{"formula": "ordered InAs0.4Sb0.6", "sg": "R3m, #160", "xc": "PET-MAD-S 1.6 (machine-learned potential)", "formation energy [eV per atom]": -0.3}
{"formula": "ordered CdSe0.375S0.125Te0.5", "sg": "P3m1, #156", "xc": "Stillinger-Weber (force field)", "bulk modulus [GPa]": 48}
{"formula": "Bi2O2Te", "sg": "I4/mmm", "case": "(101) surface, 3.8 Å film", "xc": "PBEsol", "mean distance to the nearest neighbour [Å]": 2.307, "distance between the film's outermost nuclei [Å]": 1.937, "shortest distance between two atoms [Å]": 2.109}
{"formula": "VNbN2", "sg": "P3m1", "case": "(11-20) surface, 4.7 Å film", "xc": "PBE", "work function [eV]": 3.6}
{"formula": "Zn2BeSSe2", "sg": "P3m1, #156", "xc": "PBEsol", "volume [Å³ per atom]": 20}
{"formula": "B2 MnNi(110) surface", "case": "10.1 Å film", "xc": "PBEsol", "magnetic moment [μB per atom]": 2.2}
{"formula": "ordered YAlGe0.5Si0.5", "sg": "C2/m, #12", "case": "point defect As_Ge, 25% As", "xc": "PBE", "density of states within about 0.4 eV of the Fermi level [states/eV per atom]": 0.303}
{"formula": "FeNi(10-10) surface", "sg": "R-3m, #166", "case": "3.6 Å film", "xc": "PBEsol", "surface energy [J/m²]": 2.6}
{"formula": "NiFeB", "sg": "Fmmm, #69", "xc": "LDA", "density of states within about 0.2 eV of the Fermi level [states/eV per atom]": 1.018, "spin polarisation near the Fermi level [%]": -25.64, "largest spin moment on one atom [μB]": 1.059}
{"formula": "ordered Sr0.5Ca0.5O", "sg": "P-6m2, #187", "xc": "HSE06+D3(BJ)", "calculated smallest direct gap [eV]": 4.901}
{"formula": "Cs2LiGaH4F2", "sg": "C2/m", "xc": "PBEsol", "bulk modulus [GPa]": 23}
{"formula": "InBP2(11-20) surface", "sg": "P3m1, #156", "case": "5.5 Å film", "xc": "LDA", "density of states within about 0.2 eV of the Fermi level [states/eV per atom]": 0.321}
{"formula": "NbMoS4", "sg": "P-6m2, #187", "case": "neutral point defect V_Nb, under -1.2% of biaxial strain in the (0001) plane, 24-atom cell", "xc": "r²SCAN+D3(BJ)", "density of states within about 0.4 eV of the Fermi level [states/eV per atom]": 0.251}
{"formula": "WNbS4", "sg": "Cm, #8", "case": "freestanding sheet, 1 layer", "xc": "PBE+D3(BJ)", "work function [eV]": 5.9}
{"formula": "Al4CuCoMn2", "sg": "Pmmm, #47", "xc": "PBE", "density of states within about 0.4 eV of the Fermi level [states/eV per atom]": 0.505, "spin polarisation near the Fermi level [%]": -22.56, "largest spin moment on one atom [μB]": 2.102}
{"formula": "SiCO4", "sg": "C222_1, #20", "xc": "optB88-vdW", "electron effective mass [electron masses]": 0.58}